formula  system  method  remark  adsorption energy prior to reaction, negative for binding [eV]
alpha-cristobalite SiO2 (101) surface, single silanol coverage 4.9 /nm²  reaction O-Sn(NMe2)3* + OH → O-Sn(NMe2)2(NMeCH2)* + H2O (hydrogen abstraction by a radical; following O-H* + Sn(NMe2)4 → O-Sn(NMe2)3* + HNMe2; the grafted Sn is bonded to one O of the surface), 1.63 nm² simulation cell  RPBE//r2SCAN+rVV10  not checked against measurements; the surface has already gained unpaired spins  -1.46